Calculated properties

| crystal | symmetry | system | theory | work function Φ [eV] |
|---|---|---|---|---|
| As1 Nb1 Si1(100) surface | #129 | terminated by As1 Nb1 Si1 over As1 Nb1 Si1 | r²SCAN | 4.46 |